Computed values

Within ωB97X-D3(BJ), gaseous InCl2(OtBu)⁻ (doublet, anion of: (tert-butoxo)dichloroindium) is found to have a vibrational zero-point energy of 3.460 eV.
Within DD-PBE0, amorphous indium gallium zinc oxide (In:Ga:Zn = 10:1:1 in atomic ratio) with interstitial oxygen (at a site where it rests at charge 0 as a peroxide ion, with O bonded to Ga at 1.86 Å, In at 2.40 Å, and O bonded to Zn at 2.19 Å, In at 2.20 Å, In at 2.22 Å) (remark: a learned potential made the glass; not checked against measurements, and a related check on crystals missed; a single hole may be bound too weakly; one site in one model) is found to have a correlation energy U of 0.35 eV.
Within RPBE//r2SCAN+rVV10, initially pristine α-Al2O3(0001) with HBr adsorbed at 7.3 nm⁻² (A = 1.37 nm² per surface cell) (remark: a rebuilt layer, which a real surface needn't reach) is found to have a modification-induced vacuum level shift, measured against the potential deep inside the slab of 2.31 eV.
The band of the symmetric C-H stretch of CH3 bonded to N (6 modes per cell) at the reacting site after the step Ge-H* + Hf(NMe2)4 → Ge-Hf(NMe2)3* + HNMe2 on H-passivated Ge(100)-2×1 surface made up of H–Ge–Ge–H dimers (A_cell = 1.3 nm²) was studied in PBEsol (remark: the product may have lower forms), where its intensity-weighted ⟨ν̃_harm⟩ equals 2868 cm⁻¹.
Within r2SCAN-D4//PBE0-D3(BJ), the gas-phase reaction Ga(iPr)Cl2 → GaHCl2 + propene (remark: the same calculation in ωB97M-V missed its lab check) is found to have a ΔH‡ (298 K), one step of 182.1 kJ mol⁻¹.
An isolated 1.17 nm thick (001) slab of MoSi2 (space group I4/mmm) (9 atomic planes, both sides ending in Si 1.29 Å above the adjacent Mo plane as cut, ordered H overlayer adsorbed on the upper side at 9.7 atoms nm⁻², current in the [110] direction at 300 K) was studied in PBEsol on rescaled r2SCAN geometries (remark: not checked against measurements), where its conductance per unit width in the ballistic limit equals 6.00 G₀/nm, its ballistic conductance per unit cross-sectional area equals 0.398 ×10¹⁵ S/m², its per-area ballistic conductance ratio (G/A)/(G/A)_bulk equals 3.27, its fraction of bulk conductivity at the same constant scattering time equals 2.04 and its ballistic conductance normalised by that of the bare film for the same transport direction equals 1.53.
Ca3Hg2 (space group P4/mbm) (r²SCAN geometry) was studied in HSE06 + Boltzmann transport with a constant relaxation time (remark: the same calculation in r2SCAN missed its lab check on Hall coefficients for a constant mean free path), where its ordinary Hall coefficient for B ∥ a and ω_cτ ≪ 1 at 295 K (R_H < 0 for electrons) equals -0.023 ×10⁻¹⁰ m³/C, its initial slope dρ_H/dB of the ordinary Hall resistivity at 295 K for B ∥ c (negative if electron-like) equals 5.02 ×10⁻¹⁰ m³/C and its ordinary Hall coefficient R_0 in the weak-field limit at 295 K, averaged over directions (negative for electron-like carriers) equals 1.66 ×10⁻¹⁰ m³/C.
An S atom (bonded to 6 F) of gaseous sulfur hexafluoride (SF6) (isolated molecule) was studied in RPBE ΔSCF on r2SCAN+rVV10 geometries, where its S 2p3/2 binding energy (referenced to the vacuum level, calibrated to one measured line) equals 179.56 eV and its E_B(S 2p3/2) − E_B(S 2p3/2 of S bonded to 2 H in gas-phase H2S) equals 9.36 eV.
Within transition-state theory on ωB97M-V//PBE0-D3(BJ), the gas-phase reaction TeHMe → Te + CH4 (remark: not checked against measurements; the products need a change of spin) is found to have a lg(k∞/s⁻¹) at T = 200 °C of -5.6, a lg(k∞/s⁻¹) at T = 300 °C of -2.3 and a lg(k∞/s⁻¹) at T = 400 °C of 0.0.
Within r2SCAN, the H–Si complex (H_i–Si_Ga) in wurtzite GaN (space group P6_3mc) (charge 0, Cs symmetry, local vibrational mode: the 11th highest of 11, in a phonon gap) (remark: its lab check passed, but had no case like this) is found to have a wave number within the harmonic approximation of 393 cm⁻¹ and a wavenumber ν̃ in the harmonic approximation (Si-30 replacing Si-28 on the defect's Si site) of 386 cm⁻¹.
Within PBEsol ΔSCF on r2SCAN+rVV10 geometries, a C atom (bonded to 3 H and C) of intact adsorbed Pt(MeCp)Me3 on bare NiSi(010), in the setting Pnma, whose b is the shortest axis (coverage 0.89 per nm²) (remark: its lab check passed, but had no case like this; the thin slab distorts; the surface is metastable, as it has a lower form; partly dissociated, with a bond stretched by over 18%; at best metastable, as a reacted form is lower; a charge-transfer final state, so the main line may lie higher) is found to have a C 1s core-level binding energy (CLBE, Fermi-level reference, aligned to one measured peak) of 285.20 eV.
Within rev-vdW-DF2//r2SCAN+rVV10, the ligand transfer F* + Ga(NMe2)3 → NMe2* + GaF(NMe2)2, which hands NMe2 to a top Hf atom (originally bonded to 6 F) on (100) HfF4 (A = 1.52 nm² per surface cell) (remark: r2SCAN+rVV10 missed its lab check on barriers; a higher saddle may lie on the way; a lower path may exist) is found to have an activation energy E_a, referenced to the adsorbed state of 0.77 eV, a TS energy relative to separated reactants of -1.35 eV, an energy barrier of the back reaction from the adsorbed products of 0.26 eV and an overall barrier including desorption (largest rise from any state to a later one) of 2.12 eV.
AbA-BcB-CaC-BcB stacked 4L MoS2 (stacking order: bottom → top, anions: uppercase) was studied in r2SCAN+rVV10 (remark: not checked against measurements), where its layer 1 character of the conduction-band minimum (bottom layer = 1) equals 100 %, its layer 2 character of the conduction-band minimum (bottom layer = 1) equals 0.00 %, its layer 3 character of the conduction-band minimum (bottom layer = 1) equals 0.00 % and its layer 4 character of the conduction-band minimum (bottom layer = 1) equals 0.00 %.
polar o-Hf0.5Zr0.5O2 co-doped on the cation sublattice with Gd (6.25%) and Ta (6.25%) (fully relaxed, one Hf14Zr14Gd2Ta2O64 special quasirandom structure (SQS), single-domain, x_1 along the long axis and x_3 along P, with P referenced to fluorite) was studied in HSE06 (remark: not checked against measurements), where its e33 piezoelectric coefficient equals -1.41 C m⁻², its e31 piezoelectric coefficient equals -2.09 C m⁻², its e32 piezoelectric coefficient equals -1.60 C m⁻², its e15 piezoelectric coefficient equals -0.33 C m⁻² and its e24 piezoelectric coefficient equals 0.61 C m⁻².
MoO2Cl2 adsorbed on a full inhibitor layer of (dimethylamino)trimethylsilane (bound by SiMe3(NMe2) → SiC3H9* + C2H6N*; 1.3 per nm²) on bare C54-TiSi2(001) (1.57 nm² cell) was studied in r2SCAN+rVV10 (remark: not checked against measurements; the slab has a lower form), where its adsorption energy of the intact molecule, negative when bound equals -4.90 eV.
antipolar orthorhombic (Pbca) ZrO2 with Ba on 3.12% of the cation sites and compensating vacancies on 1.56% of the O sites (clamped to the polar phase's (001) plane at -2% biaxial strain, in its own lowest orientation, one quasi-random Zr31BaO63 cell) was studied in PBEsol (remark: not checked against measurements), where its pseudocubic short-axis length equals 4.951 Å, its intermediate pseudocubic lattice constant equals 5.170 Å and its max(a_pc, b_pc, c_pc) equals 5.278 Å.